hybrid DFT (HSE06) gives Mg2Cd2Te3S (Pm) (remark: doubtful: it includes the strain energy of another functional's geometry) an energy of mixing from MgCdTe2 and MgCdS2 in the Pm structure of 0.672 meV/atom.